Crystal; Case; Theory; Remark; Result
low-density a-InGaZnO4 (ρ = 5.24 g/cm³); "O atom (neighbours Zn at 1.95 Å (which has 4 O), Zn at 2.06 Å (4 O), In at 2.13 Å (5 O), In at 2.26 Å (4 O); 3.2 Å from the defect) at an O vacancy holding one H (charge 0; as H on metal; the missing O was bonded to 2 In and 1 Ga; nearest metals Ga at 2.0 Å, In at 2.3 Å, In at 2.9 Å, Ga at 3.0 Å and In at 3.5 Å)"; HSE06 on r²SCAN geometries; "a learned potential made the glass; it may ionize in a larger cell; this form is never the stable one in HSE06"; "s-channel spin population in the atom's projector augmented-wave sphere 0.013 electrons; on-site p spin magnetisation within the PAW radius 0.048 electrons"
amorphous multicomponent oxide with In, Ga and Zn cations in a mole ratio of 2:3:1; "H atom (neighbours Ga at 1.61 Å (which has 3 O), In at 2.08 Å (5 O); nearest O at 2.65 and 2.67 Å) at an O vacancy with one H 3.3 Å away (charge 0; as H on metal; the missing O was bonded to 2 In, 1 Ga and 1 Zn; the metals nearest to the vacant site are In at 1.9 Å, In at 2.0 Å, In at 2.6 Å, In at 2.8 Å and Ga at 3.4 Å)"; HSE06 on r²SCAN geometries; "a learned potential made the glass; this form is never the stable one in HSE06"; s-channel spin population in the atom's projector augmented-wave sphere 0.002 electrons